{"compound": "alpha-Ta₂C", "system": "Mo replacing Ta, site fraction 1/18", "method": "PBEsol", "substitution energy [eV]": 0.7}
{"compound": "K2PtF6", "space_group": "P-3", "method": "PBEsol", "lattice parameter a [Å]": 5.766, "unit-cell parameter c [Å]": 4.606}
{"compound": "YScGeSiO7", "space_group": "P1", "method": "SevenNet-0+D3(BJ) (machine-learned potential)", "mean atomic volume [Å³ per atom]": 13}
{"compound": "Ge9Si", "space_group": "I-4m2", "system": "Al substituting for Ge (site 2 of 5), 1 in 27", "method": "r²SCAN", "lattice parameter a [Å]": 3.992, "unit-cell parameter c [Å]": 28.34, "mean dopant-site bond length (CN = 4) [Å]": 2.456, "ΔV/V (per-atom volumes) [%]": 0.393}
{"compound": "AlGa₅NP₂As₃", "space_group": "Cm", "method": "r²SCAN", "average distance from Ga to the nearest atom [Å]": 2.211, "average distance from Al to the nearest atom [Å]": 2.102}
{"compound": "orthorhombic MgGeN2", "space_group": "Pna21", "method": "PBE", "mean atomic volume [Å³ per atom]": 12}
{"compound": "TaSnS2", "space_group": "P63/mmc", "method": "PBEsol", "remark": "doubtful", "density of electronic states g(E) within roughly 0.4 eV on either side of the Fermi level [states/eV per atom]": 0.256}
{"compound": "GeBiSbTe₄", "system": "atomically thin sheet", "method": "HSE06@PBE", "theoretical widest band gap in the vicinity of the Fermi level [eV]": 1.265, "theoretical energy separation between the highest filled and lowest empty states [eV]": 1.265}